Computed values

| Formula | Space group | Case | Functional | Remark | Result |
|---|---|---|---|---|---|
| amorphous oxide of Ga and Zn in the atomic ratio 2:1 | - | Ga atom (bonded to 4 O at 1.84 to 1.95 Å), non-defective cell, melt-quench realization 8 | HSE06 on r2SCAN geometries | such values missed their lab check; a learned potential made the glass | quadrupole coupling C_Q of ⁷¹Ga 16.0 MHz |
| wurtzite gallium mononitride | P6$_3$mc | (F$_{\mathrm{N}}$–Al$_{\mathrm{Ga}}$) defect complex, charge +1, spin 1/2, about Cs symmetry, nucleus: Ga with 3 N at 1.89 to 1.91 Å, 3.4 Å from the atom with the most spin, mean of 2 alike | PBEsol on HSE06 geometries | this charge is never the stable one; the isotropic part lacks core polarization | isotropic ⁶⁹Ga hyperfine coupling a 144 MHz; axial ⁶⁹Ga hyperfine coupling b (A∥ = a + 2b) 14.8 MHz |
| interstitial Zr inside the layer in free-standing monolayer ZrNCl (β) | - | - | rev-vdW-DF2 | the same atoms are lower as another defect; not checked against measurements | binding energy of the free neutral atom to the sheet (positive if bound) 3.03 eV |
| amorphous oxide of In and Ga in the atomic ratio 1:2 | - | O atom (bonded to 3 Ga; 3.75 Å from the defect) at interstitial H (charge -1; as a hydroxyl; nearest metals Ga at 2.4 Å, Ga at 2.6 Å, In at 2.7 Å, Ga at 2.9 Å and In at 2.9 Å) | HSE06 on r2SCAN geometries | such values missed their lab check; a learned potential made the glass; metals trap two of the electrons, and in HSE06 such forms are almost never as stable as charge +1; includes a lasting rearrangement of the glass | quadrupole coupling C_Q of ¹⁷O 7.29 MHz |